Within rev-vdW-DF2, Cd substituting for Zn in Sc4AuZnGa2 in R-3m (1 in 4) (remark: doubtful: it includes the strain energy of another functional's geometry) is found to have a substitutional energy of 0.3 eV. Within PBEsol, N incorporated on the O sublattice (4-fold site) in T′-type La$_{3}$Ni$_{2}$O$_{6}$ (1 in 18) (remark: doubtful) is found to have a substitutional energy of 5.5 eV. Pt incorporated on the Ru sublattice in orthorhombic La$_{3}$Ru in Pnma (1 in 8) was studied in HSE06, where its substitutional energy equals -1.7 eV. P incorporated on the S sublattice (site 3 of 3) in trigonal ZrSn$_{2}$S$_{3}$Se$_{3}$ in P3m1 (1 in 12) was studied in HSE06+D3(BJ) (remark: doubtful: it includes the strain energy of another functional's geometry), where its substitutional energy equals 2.3 eV. Be incorporated on the N sublattice (site 1 of 2) in monoclinic IrN$_{2}$ in P2$_{1}$/c (1 in 24) was studied in PET-MAD-S 1.6 (machine-learned potential), where its substitutional energy equals 1.1 eV. Within PBEsol, Cl incorporated on the F sublattice in cubic Cs$_{2}$RbGaF$_{6}$ in Fm$\bar{3}$m (1 in 18) is found to have a substitutional energy of 2.1 eV. Within HSE06, Te incorporated on the Se sublattice (4-fold site) in monoclinic Sn$_{2}$HgSe$_{3}$ in C2/c (1 in 12) (remark: doubtful: it includes the strain energy of another functional's geometry) is found to have a substitutional energy of 0.3 eV. Cr incorporated on the W sublattice in hexagonal WMo$_{2}$VTe$_{8}$ in P$\bar{6}$m2 (1 in 4) was studied in vdW-DF2 (remark: doubtful: it includes the strain energy of another functional's geometry), where its substitutional energy equals -0.3 eV. Pb incorporated on the In sublattice (next to 4 P) in monoclinic In$_{2}$Ga$_{2}$P$_{3}$As in Cm (1 in 8) was studied in r2SCAN, where its substitutional energy equals 1.7 eV. Ge incorporated on the In sublattice (site 1 of 2) in triclinic Pd$_{3}$InAs in P1 (1 in 6) was studied in PET-OMAD-S (machine-learned potential), where its substitutional energy equals 0.1 eV. Hf incorporated on the Ta sublattice in hexagonal Ta$_{2}$V$_{3}$Rh in P6$_{3}$/mmc (1 in 12) was studied in LDA (remark: doubtful: it includes the strain energy of another functional's geometry), where its substitutional energy equals -0.2 eV. Within PBEsol, Sc incorporated on the Ti sublattice in cubic Ti$_{4}$Co$_{7}$Ge$_{6}$ in Im$\bar{3}$m (1 in 8) is found to have a substitutional energy of -0.6 eV. Within SevenNet-0 (machine-learned potential), C incorporated on the Ge sublattice in hexagonal Bi$_{2}$Ge$_{3}$O$_{9}$ in P6$_{3}$/m (1 in 6) is found to have a substitutional energy of 2.1 eV. Pt incorporated on the Pd sublattice in tetragonal PdCuZn$_{2}$ in P4/mmm (1 in 8) was studied in HSE06, where its substitutional energy equals -0.1 eV. Within PBEsol, Mg substituting for Au in Au in Fm-3m (1 in 27) (remark: doubtful) is found to have a substitutional energy of -1.5 eV. V substituting for Co in B20 CoSi in P213 (1 in 16) was studied in WC (remark: doubtful: it includes the strain energy of another functional's geometry), where its substitutional energy equals 1.6 eV. Within PBEsol, Sb incorporated on the Sn sublattice in tetragonal ZrPt$_{6}$Sn in P4/mmm (1 in 4) is found to have a substitutional energy of 1.1 eV. Within PBEsol, W incorporated on the Hf sublattice in full-Heusler HfNi$_{2}$Sn in Fm$\bar{3}$m (1 in 8) (remark: doubtful) is found to have a substitutional energy of 2.6 eV. Within SOGGA11, Rh incorporated on the Pt sublattice in rhombohedral PtSSe in R$\bar{3}$m (1 in 8) (remark: doubtful: it includes the strain energy of another functional's geometry) is found to have a substitutional energy of -0.2 eV. Within PBEsol, As substituting for Sn in Nb6IrSn in Pm-3 (1 in 4) is found to have a substitutional energy of -0.6 eV. Within r2SCAN, P substituting for Ge (site 1 of 9) in Ge9Si5 in Imm2 (1 in 18) (remark: doubtful: it includes the strain energy of another functional's geometry) is found to have a substitutional energy of 0.6 eV. Nb incorporated on the Mo sublattice (site 1 of 3) in hexagonal ordered MoS$_{0.5}$Te$_{1.5}$ in P$\bar{6}$m2 (1 in 12) was studied in rVV10, where its substitutional energy equals -1.4 eV. Within HSE06, Mn incorporated on the Nb sublattice in trigonal TiTa$_{6}$Nb$_{2}$ in P$\bar{3}$m1 (1 in 8) (remark: doubtful) is found to have a substitutional energy of 1.7 eV. Within HSE06, Ru incorporated on the Cu sublattice in stannite-type Cu$_{2}$ZnSnSe$_{4}$ (1 in 8) (remark: doubtful: it includes the strain energy of another functional's geometry) is found to have a substitutional energy of 1.9 eV. Cu substituting for Mo (site 1 of 2) in MoN in P31c (1 in 16) was studied in HSE06, where its substitutional energy equals 2.6 eV. C incorporated on the B sublattice in rhombohedral Ca$_{2}$IrB in R3m (1 in 13) was studied in PBEsol, where its substitutional energy equals 1.4 eV. Within r2SCAN, Co incorporated on the Fe sublattice in tetragonal FeGa$_{5}$ in I4/mcm (1 in 8) is found to have a substitutional energy of -0.5 eV. Ta at a substitutional site (site 1 of 2) in monoclinic Ti in C2/m (1 in 36) was studied in OFR2 (remark: doubtful: it includes the strain energy of another functional's geometry), where its substitutional energy equals 0.2 eV. Te incorporated on the As sublattice (site 2 of 2) in trigonal In$_{6}$PAs$_{2}$Sb$_{3}$ in P3m1 (1 in 6) was studied in PET-MAD-S 1.6 (machine-learned potential), where its substitutional energy equals -0.2 eV. Cd incorporated on the Ag sublattice (8-fold site) in Ag$_{2}$ZnAlF$_{7}$ weberite (1 in 8) was studied in HSE06 (remark: doubtful: it includes the strain energy of another functional's geometry), where its substitutional energy equals 0.1 eV. Within MACE-MPA-0 (machine-learned potential), Ir incorporated on the Ta sublattice in hexagonal Ba$_{4}$Ta$_{2}$O$_{9}$ in P6$_{3}$/m (1 in 4) is found to have a substitutional energy of 8.3 eV. C incorporated on the N sublattice (next to 1 Si) in rhombohedral HfGe$_{4}$SiN$_{8}$ in R3m (1 in 32) was studied in r2SCAN, where its substitutional energy equals 3.2 eV.